Computed values

Compound; System; Functional; Remark; Binding energy of the Ru 3d5/2 photoemission line (zero at the Fermi level, calibrated using one measured line) [eV]; Ru 3d5/2 core-level shift with respect to the substrate line [eV]
Ru(0001), with a quarter layer of O in hcp hollows (2×2); "Ru atom (in C5H5Ru; bonded to 5 C, and to O and Ru of the surface) of the adsorbed product of the step RuCp2 → Ru(C5H5)* + C5H5*, coverage 0.99 per nm²"; RPBE ΔSCF on r²SCAN+rVV10 geometries; "its lab check passed, but had no case like this; the product may have lower forms; less sure for a transition metal in a compound"; 279.69; -0.30